{"compound": "P63mc 4H-SiC with 2.78% Ti occupancy of the Si sublattice (1.3×10²¹ cm⁻³)", "system": "neutral dopants periodically arranged on quasi-cubic sites (4 C neighbors, symmetry 3m), undoped lattice constants from r2SCAN, SOC omitted", "method": "HSE06 on r2SCAN geometries", "remark": "not checked against measurements; another form is close in energy, and other methods may prefer it", "mean energy of the second-lowest Ti d level in the conduction band relative to the VBM [eV]": 3.82, "second-lowest Ti d conduction-band level bottom above the VBM [eV]": 3.49, "top of the next-to-lowest Ti d band inside the conduction band, referenced to the VBM [eV]": 4.09, "occupancy of the next-lowest Ti d level in the conduction band [%]": 0.0, "percentage of the second-lowest Ti d level in the conduction band residing on the Ti atom [%]": 64}
{"compound": "N diffusion along the coincidence interface of Ru(0001) with N-terminated TiN(111)", "system": "periodic interface cell with 16:13 surface cells, 13.9° between the lattices, TiN strain 0.3% × 0.3%", "method": "r2SCAN", "remark": "this method missed its lab check; an idealized interface; some host atoms leave their sites in the lowest form", "E_seg relative to the most stable bulk Ru site (negative = bound) [eV]": -0.80}
{"compound": "cleavage by aqueous F⁻ of the Si-N bond of SiF2-NH in the ring SiF2NH(SiH2NH), a cluster model for silicon nitride", "system": "3 additional explicit H₂O, etchant at 1 mol L⁻¹, associative reaction path", "method": "ωB97M-V/C-PCM//B3LYP-D4", "remark": "this method missed its lab check", "free energy of the pre-reaction complex with respect to the isolated reactants at 25 °C [kJ/mol]": 27.2, "Gibbs free energy of the first transition state (Si-F bond formation) relative to the separated reactants at 25 °C [kJ/mol]": 33.8, "free energy of intermediate 1 (adduct) at 25 °C with respect to the separated reactants [kJ/mol]": -17.4, "relative Gibbs energy of TS2 (hydrogen transfer, 25 °C, separated reactants as zero) [kJ/mol]": 12.3, "relative Gibbs energy of the adduct INT2 (25 °C, separated reactants as zero) [kJ/mol]": -2.6, "ΔG(separated reactants → adduct IM3) at 25 °C [kJ/mol]": -3.0}
{"compound": "monoclinic ZrO2", "space_group": "No. 14", "system": "carbon–magnesium defect pair (CO–MgZr), charge -1, spin 1/2, on the O site with 3 Zr at a mean 2.09 Å, about C1 symmetry, nucleus: Mg with 6 O at 2.03 to 2.43 Å and 1 C at 2.50 Å, part of the defect, 2.5 Å from the atom with the most spin", "method": "PBEsol on HSE06 geometries", "remark": "this charge is never the stable one", "²⁵Mg NQCC [MHz]": -4.36, "spin density integrated over the atom's Voronoi cell [electrons]": 0.003}
{"compound": "gaseous HfCp2Me", "system": "name: bis(cyclopentadienyl)(methyl)hafnium", "method": "G0W0@ωB97X-D3(BJ)//ωB97X-D3(BJ)", "remark": "not checked against measurements", "EB of occupied level 7 (numbered from the HOMO, degenerate levels grouped) [eV]": 12.9, "EB of occupied level 8 (numbered from the HOMO, degenerate levels grouped) [eV]": 13.1, "EB of occupied level 9 (numbered from the HOMO, degenerate levels grouped) [eV]": 13.8, "EB of occupied level 10 (numbered from the HOMO, degenerate levels grouped) [eV]": 13.8, "EB of occupied level 11 (numbered from the HOMO, degenerate levels grouped) [eV]": 17.5, "EB of occupied level 12 (numbered from the HOMO, degenerate levels grouped) [eV]": 18.0}
{"compound": "adsorbed atomic N on rutile GeO2(110) fluorinated to 5.6 terminal plus 5.6 bridging F per nm²", "system": "coverage of 0.93 nm⁻²", "method": "r2SCAN+rVV10", "remark": "at best metastable, as a reacted form is lower in r2SCAN+rVV10", "nearest nonbonded approach of adsorbate N to surface F [Å]": 3.06}
{"compound": "Ga vacancy (V_Ga) near the heterojunction of pseudomorphic Al0.5Ga0.5N with GaN(0001)", "system": "3.6-Å depth in GaN relative to interface 1, (0001) (Ga-polar) GaN face adjoining Al0.5Ga0.5N, bonded to 4 N atoms", "method": "HSE06", "remark": "one site in one model; a metastable level; the defect moves or rebonds away from this site; this method missed its lab check", "(+3/+2) charge transition level above the VBM of GaN [eV]": 0.92, "thermodynamic transition level (+3/+2), energy below the conduction band edge of GaN [eV]": 2.29, "(+3/+2) charge transition level above the VBM of Al0.5Ga0.5N [eV]": 1.35, "thermodynamic transition level (+3/+2), energy below the conduction band edge of Al0.5Ga0.5N [eV]": 2.80}
{"compound": "OH-terminated α-cristobalite SiO2(101) bearing 4.9 single Si–OH groups per square nanometer", "system": "Ga atom (in C4H11GaN2; bonded to 2 N, and to 2 O of the surface) of the adsorbed product of the step O-Ga(NMe2)2* + H → O-Ga(NMe2)(NMeCH2)* + H2 (earlier: Ga(NMe2)3 monomer binds at O-H and loses NMe2 as HNMe2), surface coverage 0.61 nm⁻²", "method": "r2SCAN ΔSCF on r2SCAN+rVV10 geometries", "remark": "its lab check passed, but had no case like this; its calibration, in a metal, may not carry over; the product may have lower forms", "binding energy Eb of the gallium 2p3/2 level with respect to the vacuum level of the surface without adsorbates (calibrated to one measured line) [eV]": 1123.61}
{"compound": "reaction Sc(N(CH3)2)3* → Sc(N(CH3)2)2* + N(CH3)2* on Al/Sc-terminated Al3Sc(111) precovered with 5.4 C2H5 per nm²", "system": "simulation cell of 2.03 nm² in the surface plane", "method": "r2SCAN+rVV10//rev-vdW-DF2", "remark": "the same calculation in rev-vdW-DF2 missed its lab check on clean surfaces' barriers; the layer rearranges into a higher form than its reference, and a lower one may exist", "forward barrier Ea,fwd, referenced to the adsorbed reactant [eV]": 1.97, "Ea,app (from the gas-phase reactant) [eV]": 0.93}
{"compound": "AlCl3I on Al/Cu-terminated η2-CuAl(001) (axis setting b < c < a)", "method": "RPBE//rev-vdW-DF2", "remark": "the same calculation in rev-vdW-DF2 missed its lab check; some starts fell apart, so it may be short-lived", "formation energy relative to Al(s), HCl(g), HI(g) and H2(g) [eV]": -5.27}
{"compound": "protonolysis channel of the gas-phase Co(CH2CHCH2)(CO)3 + CH3CH(CH3)OH reaction leading to Co(CH3CH(CH3)O)(CO)3 + CH3CHCH2", "method": "PW6B95-D3(BJ)//ωB97X-D3(BJ)", "remark": "the same calculation in ωB97M-V missed its lab check on transition metals' reaction enthalpies", "ΔH_rxn at 298 K [kJ/mol]": 21.1}
{"compound": "amorphous indium zinc oxide with an atomic In:Zn ratio of 1:5", "system": "Zn atom (bonded to 4 O; 2.74 Å from the defect) at interstitial H (charge -1; as a hydroxyl; nearest metals Zn at 2.4 Å, Zn at 2.4 Å, In at 2.6 Å, Zn at 2.7 Å and In at 2.9 Å)", "method": "HSE06 on r2SCAN geometries", "remark": "such values missed their lab check; a learned potential made the glass; it may ionize in a larger cell; metals trap two of the electrons, and in HSE06 such forms are almost never as stable as charge +1", "C_Q(⁶⁷Zn) [MHz]": 18.6}
{"compound": "transition structure of aqueous-phase In-O bond cleavage in InCl2(H2O)-OIn(OH)2(H2O), a cluster representing In2O3, by OH⁻", "system": "3 further explicit waters, etchant at 1 mol/L, hydrolysis; at this point: In-O breaks", "method": "ωB97M-V/SMD//B3LYP-D4", "Wiberg bond index (WBI) for the In-O bond to the departing group": 0.07, "net atomic charge of the indium centre from intrinsic atomic orbitals [e]": 1.31, "net atomic charge of the leaving O from IAO population analysis [e]": -0.99}
{"compound": "CH3CH2CCH adsorbed on the Co/Si termination of CoSi2(110)", "method": "rev-vdW-DF2", "ΔZPE of adsorption [eV]": 0.07, "Bader charge on the adsorbate (net) [e]": -1.45, "work-function difference between the surface with and without the adsorbate, one adsorbate per 1.21 nm² [eV]": -0.37, "ω_max of the adsorbate (harmonic) [cm-1]": 3012}
{"compound": "w-AlN", "system": "titanium–hydrogen defect pair (Ti_Al–H_i), charge +1, spin 1/2, about Cs symmetry, nucleus: N with 1 H at 1.03 Å, 3 Al at 1.96 to 1.98 Å and 1 Ti at 2.14 Å, 2.14 Å from the atom with the most spin", "method": "PBEsol on HSE06 geometries", "remark": "this charge is never the stable one", "isotropic part of the nitrogen-14 hyperfine tensor [MHz]": -3.63, "axial part b of the ¹⁴N hyperfine interaction (A∥ = a_iso + 2b) [MHz]": 1.13, "¹⁴N nuclear quadrupole coupling constant [MHz]": 2.13, "spin density integrated over the atom's Voronoi cell [electrons]": 0.035}
{"compound": "amorphous indium gallium zinc oxide with an atomic ratio of In:Ga:Zn = 3:2:1", "system": "O atom (bonded to 2 Ga; to 1 In and 2 Ga without the defect; 3.69 Å from the defect) at interstitial H (charge -1; as a hydroxyl; nearest metals Ga at 2.3 Å, In at 2.5 Å, Ga at 2.5 Å, In at 2.6 Å and In at 2.9 Å)", "method": "HSE06 on r2SCAN geometries", "remark": "such values missed their lab check; a learned potential made the glass; metals trap two of the electrons, and in HSE06 such forms are almost never as stable as charge +1; includes a lasting rearrangement of the glass", "¹⁷O NMR quadrupolar coupling parameter C_Q [MHz]": -4.96}
{"compound": "(2×1) O/W(110) surface (1/2 ML O in 3-fold hollows) with an additional 14.2 adsorbed Cl per nm²", "system": "reaction 1/2 Cl2(g) → Cl(surface), lateral cell area of 1.13 nm²", "method": "RPBE//r2SCAN+rVV10", "remark": "r2SCAN+rVV10 missed its lab check; a rebuilt layer, which a real surface needn't reach", "mean ΔE_rxn from zero up to this coverage [eV]": -1.01, "incremental reaction energy, averaged from 10.6 per nm² up to this coverage [eV]": -0.77}
{"compound": "reaction Ru(C6H6)(chd)* → Ru(C6H6)* + chd* on Al-terminated RuAl(100) precovered with 1.9 CH3CH(CH2)CH3 per nm²", "system": "1.61 nm² cell, chd: 1,3-cyclohexadiene", "method": "harmonic transition-state theory on rev-vdW-DF2", "remark": "this method missed its lab check on clean surfaces' barriers; no saddle, and the path may rise further; may be too fast, as any rise to the separated fragments isn't counted", "log₁₀ of the forward rate constant kf (s⁻¹) at 200 °C": -19.1, "log₁₀ of the forward rate constant kf (s⁻¹) at 300 °C": -13.6, "log₁₀ of the forward rate constant kf (s⁻¹) at 400 °C": -9.7, "log10 γ (reaction probability per gas-phase collision with the surface, no blocking by the layer, 300 °C)": -24.9}
{"compound": "O2* → 2 O* over hfac-covered Ir(111) at an hfac density of 1.9 nm⁻²", "system": "1.61 nm² cell, hfac: hexafluoroacetylacetonate", "method": "harmonic transition-state theory on r2SCAN+rVV10//rev-vdW-DF2", "remark": "the same calculation in rev-vdW-DF2 missed its lab check on clean surfaces' barriers", "log₁₀ of the forward rate constant kf (s⁻¹) at 200 °C": 12.2, "log₁₀ of the forward rate constant kf (s⁻¹) at 300 °C": 12.4, "log₁₀ of the forward rate constant kf (s⁻¹) at 400 °C": 12.5, "log10 of the backward rate constant in site⁻¹ s⁻¹ at 300 °C and unit coverages": -9.0}
{"compound": "CaF2(111)", "system": "reaction Ca(C2H5)* + F* → Ca vacancy + CaF(C2H5)(g) at a top Ca atom (originally bonded to 7 F), 1.52 nm² cell", "method": "RPBE//r2SCAN+rVV10", "remark": "not checked against measurements", "E_des(etch product) [eV]": 4.07}
{"compound": "RuTi", "space_group": "No. 221", "system": "tantalum-for-titanium substitution (TaTi), chemical-potential range limited by precipitation of the pure elements or by vacancies forming spontaneously, without other compounds as competing phases", "method": "r2SCAN", "remark": "not checked against measurements", "defect formation energy of dissolved Ta, Ru-rich chemical potentials, bulk Ta reference [eV]": -1.04, "defect formation energy of dissolved Ta, Ti-rich chemical potentials, bulk Ta reference [eV]": 0.66}
{"compound": "Ru substituting for Sc at the coincidence interface of Al3Sc(111) with N-terminated wurtzite AlN(000-1)", "system": "site of lowest segregation energy, one solute atom per 1.16 nm², near-coincidence match of 4:13 surface cells, in-plane rotation 13.9°, misfit accommodated by straining AlN 3.2% and 3.2%", "method": "r2SCAN", "remark": "an idealized interface, with no sites tried inside the AlN", "shortest Ru-N distance from the solute [Å]": 2.45, "shortest Ru-Al distance from the solute [Å]": 2.46, "shortest Ru-Sc distance from the solute [Å]": 3.37, "QTAIM charge of the Ru solute [e]": -3.51, "local magnetic moment of the Ru solute from Hirshfeld analysis [μB]": 0.00, "volume of the Voronoi polyhedron around the Ru solute [Å^3]": 15.7}
{"compound": "reactant complex of the gas-phase abstraction Rh(MeCp)(chd) + F → Rh(cyclo[CH2CHCHCHCHCH])(MeCp) + HF", "system": "doublet; chd: 1,3-cyclohexadiene", "method": "r2SCAN-D4//ωB97X-D3(BJ)", "remark": "not checked against measurements", "enthalpy at 298 K with respect to the infinitely separated reactants [kJ/mol]": -256.5}
{"compound": "saddle point for the gas-phase Ga(CH3)I2 + HI → GaI3 + CH4 protonolysis reaction", "system": "via the spin-singlet route", "method": "ωB97X-D3(BJ)", "interatomic distance R(H-C) of the incipient bond [Å]": 1.58, "MBO(H···C) for the bond being formed": 0.24}
{"compound": "CuCl(110)", "system": "reaction Cu* + Cl* + 2 CO(g) → Cu vacancy + CuCl(CO)2(g) at a top Cu atom (originally bonded to 3 Cl), 1.60 nm² cell", "method": "rev-vdW-DF2//r2SCAN+rVV10", "remark": "not checked against measurements; the whole slab distorted, so it may not be the real surface", "overall reaction energy per atom removed [eV]": 0.04}
{"compound": "wurtzite ZnO(0001) capacitor with shorted RhAl(110) electrodes", "system": "8 cation planes thick, CsCl-type RhAl strained to fit the film, abrupt single-domain model, at the interface that the polarization points away from", "method": "r2SCAN+rVV10", "remark": "not checked against measurements; the electrode is strained by up to 6.0%", "interfacial O–Al contact density (O in the film, Al in the electrode) [per nm²]": 11.1, "minimum d(O–Al) across the interface (film O, electrode Al) [Å]": 1.89, "mean contact distance d(O_film–Al_electrode) [Å]": 1.92, "interfacial Zn–Al contact density (Zn in the film, Al in the electrode) [per nm²]": 2.2, "minimum d(Zn–Al) across the interface (film Zn, electrode Al) [Å]": 2.72, "mean contact distance d(Zn_film–Al_electrode) [Å]": 2.72}
{"compound": "γ-InSe (R3m) with 6.25 % of the Se atoms substituted by As, i.e. 1.1×10²¹ As per cm³", "system": "bulk vdW solid, neutral dopant array, 3-fold In-coordinated site in the lower half of the layer (z), undoped-host lattice parameters from r2SCAN+rVV10, site point group 3m, SOC off", "method": "LAK on r2SCAN+rVV10 geometries", "remark": "the same calculation in HSE06 missed its lab check; another form is close in energy, and other methods may prefer it", "increase in the optical gap ΔEg,opt [eV]": 0.581}
{"compound": "the reaction dmap* → CH3N(CH3)CH2C(CH3)O* + H* on Al/Cu-terminated θ-CuAl2(101)", "system": "dmap: 1-dimethylamino-2-propoxide", "method": "RPBE//rev-vdW-DF2", "remark": "the barrier may be too low, as DFT didn't follow the whole path", "forward barrier Ea,fwd, referenced to the adsorbed reactant [eV]": 1.67}
{"compound": "unmodified silver (111)", "system": "ordered monolayer of the phosphonic acid C11H23O3P (R-PO(OH)2 → RPO3H* + ½ H2, R = undec-10-enyl), surface density 3.97 molecules per nm², 2 in each cell", "method": "optB88-vdW on rev-vdW-DF2 geometries", "remark": "this kind of calculation missed its lab check; such changes were mostly too negative; noisy by about 0.05 eV", "ΔΦ [eV]": -0.22}
{"compound": "rutile SnO2", "space_group": "No. 136", "system": "iridium-for-tin substitution (IrSn), charge +1, spin 1, about D2h symmetry, nucleus: Sn with 6 O at 2.05 to 2.15 Å, 3.73 Å from the atom with the most spin, mean of 4 alike", "method": "HSE06", "spin density integrated over the atom's Voronoi cell [electrons]": 0.002, "d contribution to the site's PAW-sphere spin magnetisation [electrons]": 0.002, "atomic f spin population ρf (PAW sphere) [electrons]": 0.001}
{"compound": "a-InGaZnO4 cooled at a rate of 3 × 10¹² K/s", "system": "Ga atom (bonded to 4 O; to 5 O without the defect; 2.05 Å from the defect) at an O vacancy with one H 2.4 Å away (charge -1; as H on metal; the missing O was bonded to 2 Ga and 1 Zn; the metals nearest to the vacant site are Zn at 1.4 Å, Ga at 1.4 Å, Ga at 2.0 Å, Zn at 3.4 Å and Zn at 3.7 Å)", "method": "LAK on r2SCAN geometries", "remark": "such values missed their lab check; a learned potential made the glass; it may ionize in a larger cell; metals trap two of the electrons, and in HSE06 such forms are almost never as stable as charge +1", "C_Q(⁷¹Ga) [MHz]": -26.7}
{"compound": "amorphous indium gallium zinc oxide with an atomic ratio of In:Ga:Zn = 2:1:3", "system": "In atom (bonded to 5 O and 1 H; to 5 O without the defect; 1.85 Å from the defect) at interstitial H (charge -1; as H on metal; nearest metals Zn at 1.6 Å, In at 1.9 Å, In at 3.1 Å, In at 3.3 Å and Zn at 3.5 Å)", "method": "r2SCAN", "remark": "such values missed their lab check, which had only other elements; a learned potential made the glass; usually not the lowest form at this charge", "¹¹⁵In C_Q [MHz]": -190, "electric field gradient asymmetry parameter": 0.84}